| Formula | Case | Theory | Remark | Barrier to reach the tetragonal phase [meV per formula unit] |
|---|---|---|---|---|
| Pca2₁ Hf0.5Zr0.5O2 with 12.5% Y on cation sites, compensated by vacancies on 3.12% of O sites | (111) film at -2% biaxial strain, one quasi-random Hf14Zr14Y4O62 cell, uniform polarization reversal through the tetragonal structure | r2SCAN+rVV10 | not checked against measurements; the tetragonal structure is distorted; the reversed state isn't stable | 27.9 |
| Pca2₁ ZrO2 with 12.5% Ga on cation sites, compensated by vacancies on 3.12% of O sites | (111) film at +2% biaxial strain, one quasi-random Zr28Ga4O62 cell, uniform polarization reversal through the tetragonal structure | r2SCAN+rVV10 | not checked against measurements; the polar phase is strongly distorted; the tetragonal structure is distorted; the reversed state isn't stable | 2.8 |
| Al/W co-substituted Pca2₁ Hf0.5Zr0.5O2 (Al on 12.5% of cation sites, W on 6.25% of cation sites) | stress-free, one quasi-random Hf13Zr13Al4W2O64 cell, uniform polarization reversal through the tetragonal structure | HSE06 on r2SCAN+rVV10 geometries | not checked against measurements; the tetragonal structure is distorted; the reversed state isn't stable | 4.8 |
| Pca2₁ Hf0.5Zr0.5O2 with 6.25% Ba on cation sites, compensated by vacancies on 3.12% of O sites | (001) film at -2% biaxial strain, one quasi-random Hf15Zr15Ba2O62 cell, uniform polarization reversal through the tetragonal structure | r2SCAN+rVV10 | not checked against measurements; the tetragonal structure is distorted; the reversed state isn't stable | 47.8 |
| Pca2₁ ZrO2 with 6.25% La on cation sites, compensated by vacancies on 1.56% of O sites | (001) film at -2% biaxial strain, one quasi-random Zr30La2O63 cell, uniform polarization reversal through the tetragonal structure | r2SCAN+rVV10 | not checked against measurements; the tetragonal structure is distorted; the reversed state isn't stable | 36.6 |
| Pca2₁ Hf0.5Zr0.5O2 with 3.12% Ba on cation sites, compensated by vacancies on 1.56% of O sites | (001) film at -2% biaxial strain, one quasi-random Zr16Hf15BaO63 cell, uniform polarization reversal through the tetragonal structure | HSE06 on r2SCAN+rVV10 geometries | not checked against measurements; the reversed state isn't stable | 54.7 |